compound, case, theory, remark, electron barrier (interface that the polarization points away from) [eV], electron barrier (interface that the polarization points toward) [eV], hole barrier (interface that the polarization points away from) [eV], hole barrier (interface that the polarization points toward) [eV]
orthorhombic (Pca2_1) Hf0.5Zr0.5O2(001) ferroelectric capacitor with Mo(110) electrodes at zero bias, "8 cation planes thick, ordered alloy, bcc Mo strained to fit the film, single domain, polarization counted from cubic fluorite, with Si in place of all the outermost cations at its top interface, polarized away from the top interface", RPBE on r2SCAN+rVV10 geometries, the same calculation in HSE06 missed its lab check, 1.32, 1.30, 2.88, 2.89